Simulation summary

Crystal; Symmetry; System; Method; Remark; Conduction band minimum below the vacuum level [eV]
RbSnCl3; P2_1/m, no. 11; (100) face, slab thickness = 16.5 Å; DFT-r2SCAN; -; 2.53
Sr2TiO3F2; P4/nmm, no. 129; (100) face, slab thickness = 7.5 Å; BEEF-vdW; -; 2.59
Al5NAs4; Cm; (010) surface, 3.8 Å film; DFT-r2SCAN; -; 3.40
Ca2NCl; P63/mmc; (11-20) surface, 7.2 Å film; DFT-HSE06; -; 1.53
RbScGeBr6; P312, no. 149; (11-20) face, slab thickness = 14.0 Å; DFT-PBEsol; -; 3.75
In4N3As; P3m1, no. 156; (11-20) face, slab thickness = 5.5 Å; PBEsol+D3(BJ); -; 4.71
Ca5As4P4; C2/m, no. 12; (010) face, slab thickness = 12.1 Å; r2SCAN+D3(BJ); -; 2.31
YbCeSe3; Cmcm, no. 63; (110) face, slab thickness = 3.8 Å; DFT-PBEsol; doubtful; 4.78
Sr2GaSbP; P2_1/m, no. 11; (010) face, slab thickness = 8.8 Å; DFT-HSE06; -; 2.98
In4GaAs2Sb3; Imm2; (010) surface, 8.9 Å film; DFT (LDA); -; 4.39
HfZr2S6; R-3, no. 148; two-dimensional structure, 1-layer slab; r2SCAN+D3(BJ); -; 5.20
Sr2AlBiO6; I4/m; (100) surface, 5.6 Å film; EV93; -; 3.32
α-cristobalite GeO2; -; (100) face, slab thickness = 7.5 Å; DFT-HSE06; -; 4.00
CdHgZnSe3; Cm; (010) surface, 4.2 Å film; DFT-HSE06; -; 3.59
ZrS2; Fd-3m, no. 227; (001) face, slab thickness = 5.1 Å; DFT-PBEsol; -; 4.74
K2ZrF6; C2/c, no. 15; (110) face, slab thickness = 11.3 Å; DFT (LDA); -; 1.53
Sr3As2; P-3m1, no. 164; (0001) face, slab thickness = 6.7 Å; DFT-HSE06; -; 1.66
La5P4As; Immm; (100) surface, 8.5 Å film; DFT-PBEsol; -; 3.21
CoSb2O3Br2; -; substitutional Pb on the Sb site in a sheet, x_Pb = 25%; PBEsol+U; "not the ground state; doubtful"; 5.56
chalcopyrite MgSnSb2; -; (110) face, slab thickness = 6.9 Å; DFT-HSE06; -; 4.52
LaCrS3; Pnma, no. 62; (001) face, slab thickness = 19.4 Å; HISS; -; 4.03
TlCrO2Cl2; Pmm2, no. 25; two-dimensional structure, 1-layer slab; rVV10; doubtful; 6.14
InGaSTe; -; neutral Te vacancy in a sheet, 36-atom cell; DFT-PBEsol; doubtful; 5.18
MgYAlGe2; P3m1, no. 156; (11-20) face, slab thickness = 4.2 Å; DFT-HSE06; -; 3.35